Computed values

When interstitial H near the interface of Hf0.5Zr0.5O2/SiO2 on Si(001) (2.1 Å into the amorphous SiO2 from interface 2, the first interface of SiO2 with Hf0.5Zr0.5O2, bonded to 1 O at charge +1, bonded to 1 Hf at charge -1) is calculated with HSE06 (remark: one site in one model), the net spin moment (charge state -1) is 0.00 μB, the length of the H atom's shortest bond, to Hf (charge state -1) is 1.820 Å and the intrinsic atomic orbital (IAO) charge of the H atom (charge state -1) is -0.28 e.

When inward hopping of F at the Rh (110) facet (1.6 F/nm², most stable site at depth ≤ 2.15 Å → most stable site at 2.15–4.3 Å depth) is calculated with rev-vdW-DF2 + harmonic transition-state theory (remark: not checked against measurements; a host atom moved far off its site), the log10 of the rate constant in s⁻¹ (200 °C) is -2.0, the log10 of the rate constant in s⁻¹ (300 °C) is 0.5 and the log10 of the rate constant in s⁻¹ (400 °C) is 2.2.

We ran r2SCAN+rVV10 on the band of the bend of OH bonded to two Zn (one mode per cell) at the reacting site before the step O-H* + MoO2Cl2 → O-MoO2Cl* + HCl on amorphous InGaZnO₄ with 6.9 OH/nm² (lateral cell size 1.2 nm²) (remark: not checked against measurements; one small patch, and a learned potential made the glass) and found that its infrared intensity (per cell, field normal to the surface) is 1.8 km/mol.

We ran optB86b-vdW on r2SCAN geometries on Y on Si's site in IrSi (Pnma) (remark: not checked against measurements) and found that its solution energy (against bulk Y and bulk Si) is 1.45 eV.

When an O atom (bonded to 1 C at 1.26 Å and 1 Si at 1.74 Å with an angle of 134°; bonded to the added C; 1.2 Å into the amorphous SiO2 from the interface) at interstitial C (charge 0; 1.1 Å into the amorphous SiO2 from the interface) in a stack of SiO2 on 4H-SiC(1-100) is calculated with r2SCAN ΔSCF on HSE06 geometries (remark: atoms' shifts narrowly missed their lab check; one small model of the interface), the core-level O 1s binding-energy shift (relative to the mean line inside the amorphous SiO2 without the defect) is 1.03 eV.

We ran HISS on the O_N–Oᵢ center in beta-silicon nitride (P6₃/m, #176) (on N bonded to 3 Si at 1.73 Å on average, magnetization 1 μB per cell at charge 0 and 0 μB per cell at charge -1) and found that its mass-weighted displacement ΔQ between the charge states (0/-1) is 3.22 amu^½ Å and its largest displacement of an atom between the charge states (0/-1) is 0.39 Å.

We ran r2SCAN+rVV10//rev-vdW-DF2 on the dissociation of adsorbed Si₃H₈ into adsorbed SiH₃SiHSiH₃ and H on the Br-covered, Si-terminated Mo₃Si(110) surface (7.4 Br nm⁻²) (simulation cell of 1.35 nm² in the surface plane) (remark: the same calculation in rev-vdW-DF2 missed its lab check on clean surfaces' barriers; the saddle has no imaginary mode on a rigid slab) and found that its energy of the transition state relative to the gas-phase reactant is 0.66 eV.

We ran r2SCAN on r2SCAN+rVV10 geometries on a C atom (bonded to 3 H and C; one of 4 alike) of intact adsorbed Ti(OEt)4 on hydroxylated α-Al₂O₃(0001) surface with 15.3 bridging OH groups per nm² (surface coverage 0.73 nm⁻²) and found that its Bader charge of C (ground state) is -0.02 e, its Bader charge of C (with the core hole, counting its charge) is -1.10 e, its adsorbate's gain of Bader electrons with the core hole (which overstates the charge transfer) is 0.08 and its range of the initial-state C 1s shifts over the like atoms (highest less lowest) is 0.43 eV.

We ran B3LYP-D4/C-PCM with no outer waters on [Sr(C₂H₇O₇P₂)(H₂O)₇]⁺ dissolved in water (capped square antiprismatic, singlet, ligand bound by 2 phosphoryl O, protonated at alcohol O and phosphoryl O ×3; ligand, in any protonation state: 1-hydroxyethane-1,1-diphosphonate) and found that its O-H bond length of the most positive H is 0.974 Å, its zero-point energy is 745.9 kJ/mol and its coordination number of Sr is 9.

When the S_C–Vac_C center in cubic diamond (carbon) (spin state with total moment 1 μB for defect charge -1 and 0 μB for defect charge -2) is calculated with DD-r2SCAN (remark: such values missed their lab check), the vertical emission energy if radiative (electron capture at charge -1) is 0.65 eV, the vertical photoionization energy (electron release from charge -2) is 1.02 eV, the vertical emission energy if radiative (hole capture at charge -2) is 4.57 eV and the vertical photoionization energy (hole release from charge -1) is 4.94 eV.

We ran DD-PBE0 on HSE06 geometries on the N_O–Ti_Hf center in monoclinic hafnia (charge 0, spin 1/2, on the O site with 3 Hf at a mean 2.08 Å, about C1 symmetry, nucleus: Ti with 6 O at 1.87 to 2.29 Å and 1 N at 1.95 Å, part of the defect, 1.95 Å from the atom with the most spin) (remark: not checked against measurements; this charge is never the stable one) and found that its quadrupole coupling eQVzz/h of ⁴⁷Ti is -29.2 MHz.

When H loss from adsorbed SiHCl₃ to give SiCl₃* and H* on the Co/Si termination of CoSi(100) after preadsorption of 3.4 CO/nm² (simulation cell of 1.17 nm² in the surface plane) is calculated with rev-vdW-DF2 (remark: this method missed its lab check on clean surfaces' barriers; an adsorbed state may be short-lived; an earlier saddle may be higher), the activation barrier from the adsorbed reactant is 0.52 eV.

When cleavage through a sheet of Ag on Ir sites in the (111) plane of Ir (Fm-3m) (3.91 Ag per nm² or 1 per 4 primitive cells of the plane, neutral cell, cut between atomic planes 2.22 Å apart) is calculated with r²SCAN, the rigid separation energy (at a rigid opening of 0.25 Å) is 0.486 J/m², the rigid separation energy (at a rigid opening of 0.45 Å) is 1.195 J/m², the rigid separation energy (at a rigid opening of 0.65 Å) is 1.914 J/m², the rigid separation energy (at a rigid opening of 0.9 Å) is 2.681 J/m², the rigid separation energy (at a rigid opening of 1.4 Å) is 3.680 J/m² and the rigid separation energy (at a rigid opening of 2.2 Å) is 4.332 J/m².

We ran PBEsol on HSE06 geometries on Pt on Ga's site in zinc-blende GaAs (F-43m) (charge 0, spin 3/2, about Td symmetry, nucleus: Ga with 4 As at 2.45 to 2.46 Å, 8.01 Å from the atom with the most spin, mean of 12 alike) (remark: the ground state is unsure) and found that its net spin on the atom (in its Voronoi cell) is 0.008 electrons.

We ran PBEsol + non-self-consistent spin-orbit coupling on rescaled r2SCAN geometries on an unsupported (100) film with a thickness of 3.06 nm, made of cubic ruthenium monosilicide (Pm-3m, #221) (21 atomic planes, both outermost planes Si, [011] transport at 300 K) (remark: not checked against measurements) and found that its ballistic conductance per width (Fermi level shifted by -0.2 eV) is 20.8 G₀/nm, its ballistic conductance per width (Fermi level shifted by -0.1 eV) is 19.6 G₀/nm, its ballistic conductance per width (Fermi level shifted by +0.1 eV) is 17.1 G₀/nm and its ballistic conductance per width (Fermi level shifted by +0.2 eV) is 16.5 G₀/nm.

When the amorphous oxide of In and Ga in the atomic ratio 1:5 (defect-free quenched configuration #4) is calculated with LAK ΔSCF on r2SCAN geometries (remark: such values missed their lab check; a learned potential made the glass), the change in the mean binding-energy difference O 1s less In 3d (relative to crystalline In2O3) is 0.27 eV and the change in the mean binding-energy difference O 1s less Ga 2p (relative to crystalline β-Ga2O3) is -0.15 eV.

We ran PW6B95-D3(BJ)//ωB97X-D3(BJ) on the pre-reaction complex of the gas-phase protonolysis NiCl₂ + CH₃C(O)OH → Ni(CH₃C(O)O)Cl + HCl (S = 1) (remark: not checked against measurements) and found that its enthalpy at 298 K relative to the separated reactants is -103.5 kJ/mol.

When the vapor-phase conversion of CuI into Cu(NH₂)₂I via N₂H₄ oxidative addition is calculated with ωB97M-V//ωB97X-D3(BJ) (remark: this method missed its lab check on transition metals' reaction enthalpies; spin-contaminated; the path may end in a higher isomer of the product), the reaction enthalpy at 298 K is -7.4 kJ/mol, the Gibbs energy of reaction at 100 °C and 1 bar is 41.2 kJ/mol, the Gibbs energy of reaction at 200 °C and 1 bar is 54.0 kJ/mol, the Gibbs energy of reaction at 300 °C and 1 bar is 66.4 kJ/mol and the Gibbs energy of reaction at 400 °C and 1 bar is 78.4 kJ/mol.

We ran RPBE ΔSCF on r2SCAN+rVV10 geometries on a C atom (bonded to H and 2 C, and to Mo of the surface; C-C 1.47 Å, C-surface Mo 2.25 Å; one of 2 alike) of intact adsorbed (benzene)(1,3-cyclohexadiene)ruthenium on bare Mo(110) (coverage 0.89 per nm²) (remark: not checked against measurements; partly dissociated, with a bond stretched by over 18%) and found that its core-level C 1s binding-energy shift (relative to C bonded to H, 2 C and Ru in gaseous Ru(C6H6)(chd), a mean over 6 such atoms, after adding the adsorbate-free surface's work function) is -1.98 eV.

We ran DD-r2SCAN on the Sr_La–Hᵢ center in hexagonal lanthana (P-3m1, #164) (charge-state-specific ground-state geometry) (remark: the pair may not be bound; not checked against measurements) and found that its transition level above valence band (0/-2) is 3.94 eV, its pressure coefficient of the transition level's height above the valence band (0/-2) is 4 meV/GPa and its pressure coefficient of the transition level's depth below the conduction band (0/-2) is -1 meV/GPa.

When a short-circuited Pt(001)/PbTiO₃(001)/Pt(001) capacitor with a tetragonal P4mm film (17-cation-plane film, PbO-ended, fcc Pt epitaxially strained to the film, abrupt interfaces, one polar domain, outermost cation layer at the top interface 100 % Ba, positive bound charge at the top interface) is calculated with r2SCAN+rVV10 (remark: not checked against measurements; carriers spilled into the film in r2SCAN+rVV10, so barriers and fields reflect a pinned band edge, not the interface), the out-of-plane zero-field polarization of the structure in the film's middle is 72.0 μC/cm² and the electric displacement field in the film's middle is 69.7 μC/cm².

When a freestanding (101)-oriented tetragonal ZrO₂ (P42/nmc) thin film with a thickness of 6 cation layers (a × b × c = 3.6 × 3.6 × 5.2 Å for indexing, 2 H₂O on each face, 2 La_Zr and 1 V_O in a 45 Å² surface cell, dopants in the central cation layers) is calculated with one-shot HSE06 on r2SCAN+rVV10 orbitals and geometries (remark: not checked against measurements), the solution energy (taking up hexagonal La2O3 and giving off monoclinic ZrO2) is -0.019 eV per La.

When interstitial Cl in wurtzite GaN (P63mc) (charge +1, no free-carrier scattering, 1e20 defects/cm³, 300 K, relaxation-time approximation) is calculated with r2SCAN + T-matrix and Boltzmann transport (remark: this method missed its lab check on dopants that give free carriers; the defect's scattering is probably a little low), the phonon frequency (below which 50% of the heat is carried) is 3.3 THz and the phonon mean free path (below which 50% of the heat is carried) is 99 nm.

We ran r2SCAN-D4//ωB97X-D3(BJ) on the reaction of SiF₄ with (CH₃)₃CNH₂ to form SiF₃NHC(CH₃)₃ and HF in the gas phase and found that its reaction enthalpy at 298 K is 65.7 kJ/mol.